Computed values

An O atom (neighbours Zn at 1.91 Å (which has 4 O), In at 2.11 Å (5 O), In at 2.15 Å (3 O); 3.48 Å from the defect) at an O vacancy with one H 4.0 Å away (charge -1; as H on metal; the missing O was bonded to 2 In and 1 Ga; the metals nearest to the vacant site are Zn at 1.7 Å, In at 2.0 Å, In at 2.5 Å, Zn at 3.0 Å and Ga at 3.5 Å) in melt-quenched amorphous InGaZnO$_{4}$ (quench rate 270 K/ps) was studied in r2SCAN (remark: such values missed their lab check; a learned potential made the glass; it may ionize in a larger cell; metals trap two of the electrons, and in HSE06 such forms are almost never as stable as charge +1), where its ¹⁷O quadrupole coupling C_Q (eQV_zz/h) equals 5.11 MHz and its η$_{Q}$ equals 0.44. Within PBEsol ΔSCF on r2SCAN+rVV10 geometries, an S atom (in F3S, which has no bond to the surface; bonded to 3 F) of reacted SF4 (split into F3S (with no bond to the surface) and F (on Hf)) on fluorinated monoclinic HfO2(-111), with 18.3 F per nm² (coverage 0.76 per nm²) (remark: its lab check passed, but had no case like this; the surface is metastable, as it has a lower form; other products may be lower; less sure, as electrons probably drifted into a level that the hole pulls down; functionals disagree widely) is found to have a S 2p3/2 core-level binding energy (CLBE, from the surface's pre-adsorption vacuum level, aligned to one measured peak) of 177.58 eV.